First-principles data

According to r2SCAN+rVV10, the reaction Si-CH3 + H2S → Si-SH + CH4 of one molecule with one Si-CH3 bond in hydrogenated amorphous silicon carbide (SiC:H) with 42% H (modelled as Si40C44H60) (at one 1.88 Å bond picked as typical, with the attacked Si bonded to 4 C, and the leaving C to 3 H and 1 Si at angles of 106°, 108° and 120° to the bond, in the product) (remark: the glass is a bond-switching model) has a Bader charge of the attacked Si of 2.74 e and a Bader charge of the molecule's S of -0.63 e. According to r2SCAN+rVV10, the reaction Si-C + H2S → Si-SH + H-C of one molecule with one Si-C bond in non-crystalline SiOCN with 11 atom % H (represented by Si₄₀O₄₀N₁₈C₁₀H₁₄) (at one 1.86 Å bond picked as typical, with the attacked Si bonded to 2 O, 1 N and 1 C, and the leaving C to 2 H and 2 Si at angles of 109°, 110° and 112° to the bond, with the molecule beside it, before it reacts) (remark: the glass is a bond-switching model) has a Bader charge of the attacked Si of 3.12 e, a Bader charge of the leaving C of -1.48 e, a Bader charge of the molecule's S of 0.03 e and a Bader charge of the transferred H of -0.01 e.